First-principles data

| Formula | Symmetry | Case | Functional | Result |
|---|---|---|---|---|
| cubic barium indium niobium oxide (Ba2InNbO6) | Fm-3m | - | r2SCAN | E_f -2.90 eV/atom |
| trigonal molybdenum ruthenium oxide (Mo16Ru48O) | P3m1 | NM calculation | r2SCAN | E_f 0.07 eV/atom |
| Ag2MgSiTe4 | I-4 | carriers: holes | HSE06 with spin-orbit coupling where it matters, at 300 K | HSE06 density-of-states hole mass mdh 0.60 mₑ |
| PbTa3S6 | P63/mcm | - | r2SCAN | equilibrium crystal shape (ECS) elongation 1; dominant facet family's share of the equilibrium crystal shape (ECS) area 60 %; area-weighted mean surface energy from the Wulff construction 0.55 J/m2 |